DFT results

AgTi2 [I4/mmm] | DFT-r2SCAN | net magnetization: 0.00 μB/atom
In2Te [P-3m1] | DFT-r2SCAN | net magnetization: 0.00 μB/atom
Zr4ScN5 [I4/m] | DFT-r2SCAN | net magnetization: 0.00 μB/atom
InAu [P63/mmc] | DFT-r2SCAN | net magnetization: 0.00 μB/atom
Zr3Mg2O8 [P63mc] | r2SCANh | net magnetization: 0.00 μB/atom
C38-type manganese aluminum germanide | r2SCAN+rVV10 | net magnetization: 0.79 μB/atom; vs observed: saturation moment per atom = 0.567 μB (Cu2Sb type, spontaneous moment)
CrPd4 [I4/m] | DFT-r2SCAN | net magnetization: 0.00 μB/atom
Cd2As3I [C2/c] | DFT-r2SCAN | net magnetization: 0.00 μB/atom
GaZnSr3 [Cmcm] | r2SCAN+rVV10 | net magnetization: 0.00 μB/atom
delafossite AgLuO2 [R-3m] | DFT-r2SCAN | net magnetization: 0.00 μB/atom
Cd2OTe [I-42d] | LAK | net magnetization: 0.00 μB/atom
BiAsSe3 [Pnma] | HSE06+D3 | net magnetization: 0.00 μB/atom
PmLiTe2 [R-3m] | DFT-HSE06 (remark: 4f moments left out) | net magnetization: 0.00 μB/atom
HfAsTe [Immm] | r2SCAN+rVV10 | net magnetization: 0.00 μB/atom
sodium plumbate (Na2PbO3) [C2/c] | DFT-HSE06 | net magnetization: 0.00 μB/atom
SnVO5P [P-1] | r2SCAN+U | net magnetization: 0.00 μB/atom
quartz-type aluminum arsenate | DFT-r2SCAN | net magnetization: 0.00 μB/atom
Pd6HfSc [P4/mmm] | DFT-r2SCAN | net magnetization: 0.00 μB/atom
HgSrS2 [R-3m] | DFT-HSE06 | net magnetization: 0.00 μB/atom
Nd(HCO2)(SO4)·H2O [P41] | r2SCAN+rVV10 (remark: 4f moments left out) | net magnetization: 0.00 μB/atom
Mg5Rh2 [P63/mmc] | DFT-PBEsol | net magnetization: 0.00 μB/atom
SrZrO3 [Pnma] | r2SCAN+rVV10 | net magnetization: 0.00 μB/atom
NiSn [P63/mmc] | DFT-r2SCAN | net magnetization: 0.00 μB/atom
GaY3Se2 [C2/m] | DFT-r2SCAN | net magnetization: 0.00 μB/atom
Pr2PbSe4 [I-42d] | DFT-HSE06 (remark: 4f moments left out) | net magnetization: 0.00 μB/atom
SrSn3Se4 [Pm] | DFT-r2SCAN | net magnetization: 0.00 μB/atom
As4Se3S3 [P21/m] | r2SCAN+rVV10 | net magnetization: 0.00 μB/atom
Ga3Ho2Si [Pmm2] | DFT-r2SCAN (remark: 4f moments left out) | net magnetization: 0.00 μB/atom
Ac2AuO2 [I4/mmm] | DFT-r2SCAN | net magnetization: 0.00 μB/atom
NbHf2Ge2 [P4/mbm] | DFT-r2SCAN | net magnetization: 0.00 μB/atom
Ag2Ga2SeS3 [C2] | DFT-HSE06 | net magnetization: 0.00 μB/atom
ZrBa4O6 [R-3c] | r2SCAN0 | net magnetization: 0.00 μB/atom